DFT results

With PET-OMAD-S+D3(BJ) (machine-learned potential), we obtain for Cu4Mg2SiGeSe7S [Pm] a bulk modulus of 71 GPa.

Calculations on Zn2SiF8 [C2/m] with PET-MAD-S 1.6 (machine-learned potential) yield a bulk modulus of 79 GPa.

With PET-OMat-S (machine-learned potential), we obtain for Eu2Zn3In [Cm] a bulk modulus of 41 GPa.

With PET-MAD-S 1.6 (machine-learned potential), we obtain for YScN2 [C2/m] a bulk modulus of 161 GPa.